(0001) face of beta-Si3N4 carrying 6.0 NH2 and 6.0 NH groups per square nanometer, etch step (*N)2(*NH)SiCl + HCl(g) → (*N)(*NH)SiCl2 + *NH (HCl breaking the Si-N back bond (to *N)), 1.50 nm² supercell
functional: RPBE//r²SCAN+rVV10
remark: r2SCAN+rVV10 missed its lab check on barriers; a higher saddle may lie on the way; the saddle covers only part of the step
transition-state energy (relative to the separated reactants): 2.56 eV
reverse barrier (from an intermediate): 0.19 eV

amorphous As2Se3, reaction As-Se + NH3 → As-NH2 + H-Se of one molecule with one As-Se bond, lowest found in a search over such bonds
functional: PBE0-D3(BJ) on r²SCAN+rVV10 geometries
remark: barely checked against measurements; a learned potential made the glass; probably about 0.2 eV too low, to judge by coupled cluster on molecules
transition-state energy (relative to the free gas and the empty glass): 0.61 eV

amorphous Si42C10O64 cell representing H-free SiOC with 9 at.% C, reaction Si-O + CH3OH → Si-OCH3 + H-O of one molecule with one Si-O bond, avg. over 3 typical bond sites
functional: rev-vdW-DF2 on r²SCAN+rVV10 geometries
remark: barely checked against measurements; the glass is a bond-switching model; probably about 0.2 eV too low, to judge by coupled cluster on molecules
transition-state energy (relative to the free gas and the empty glass): 1.72 eV

porous OSG (SiCOH) with CH3/Si = 2/3 (Si27C18O45H54 cell), reaction Si-O + CH3OH → Si-OCH3 + H-O of one molecule with one Si-O bond, single typical site: bond length 1.62 Å, Si under attack with 3 O and 1 C neighbors, departing O with 2 Si neighbors and a bond angle of 139°
functional: rev-vdW-DF2 on r²SCAN+rVV10 geometries
remark: barely checked against measurements; the glass is a bond-switching model; probably about 0.2 eV too low, to judge by coupled cluster on molecules
transition-state energy (relative to the free gas and the empty glass): 1.47 eV
activation barrier (from the molecule's lowest state beside the bond): 1.86 eV

AlN with an amorphous structure, reaction Al-N + CH3OH → Al-OCH3 + H-N of one molecule with one Al-N bond, at one 1.9 Å bond picked for a low transition state, with the attacked Al bonded to 4 N, and the leaving N to 5 Al at angles of 85°, 96°, 104° and 133° to the bond
functional: PBE0-D3(BJ) on r²SCAN+rVV10 geometries
remark: barely checked against measurements; a learned potential made the glass; other bonds change too; probably about 0.2 eV too low, to judge by coupled cluster on molecules; the search is unsure in glasses with a metal; the attacked bond doesn't fully break
transition-state energy (relative to the free gas and the empty glass): 2.34 eV

In2O3 with an amorphous structure, reaction In-O + NH3 → In-NH2 + H-O of one molecule with one In-O bond, single representative site, r(In–O) = 2.15 Å, 5 O on the attacked In, 4 In on the leaving O, angles to the bond 99°/102°/107°
functional: r²SCAN+rVV10
remark: barely checked against measurements; a learned potential made the glass; other bonds change too; probably about 0.2 eV too low, to judge by coupled cluster on molecules; the search is unsure in glasses with a metal; the attacked bond doesn't fully break
transition-state energy (relative to the free gas and the empty glass): 2.41 eV

amorphous SiOCN containing 11 atomic percent hydrogen (modeled as Si40O40N18C10H14), reaction Si-C + H2S → Si-SH + H-C of one molecule with one Si-C bond, avg. over 3 typical bond sites
functional: r²SCAN on r²SCAN+rVV10 geometries
remark: barely checked against measurements; the glass is a bond-switching model; probably about 0.2 eV too low, to judge by coupled cluster on molecules; many such bonds gave no path
transition-state energy (relative to the free gas and the empty glass): 2.82 eV
activation barrier (from the molecule's lowest state beside the bond): 2.69 eV

HfSiO4 with an amorphous structure, reaction Si-O + NH3 → Si-NH2 + H-O of one molecule with one Si-O bond, site selected as typical, Si–O distance 1.62 Å, first shell of 4 O for the attacked Si and 2 Si for the leaving O, Si–O–Si = 138°
functional: PBE0-D3(BJ) on r²SCAN+rVV10 geometries
remark: barely checked against measurements; a learned potential made the glass; other bonds change too; probably about 0.2 eV too low, to judge by coupled cluster on molecules; the search is unsure in glasses with a metal
transition-state energy (relative to the free gas and the empty glass): 2.24 eV

LaAlO3 with an amorphous structure, reaction Al-O + NH3 → Al-NH2 + H-O of one molecule with one Al-O bond, for cleavage of one typical Al–O bond of length 1.76 Å, Al center bound to 4 O, departing O bound to 2 Al and 1 La, angles at O of 120° and 134° to the bond
functional: r²SCAN+rVV10
remark: barely checked against measurements; a learned potential made the glass; other bonds change too; probably about 0.2 eV too low, to judge by coupled cluster on molecules; the search is unsure in glasses with a metal; the attacked bond doesn't fully break
transition-state energy (relative to the free gas and the empty glass): 1.91 eV
activation barrier (from the molecule's lowest state beside the bond): 0.19 eV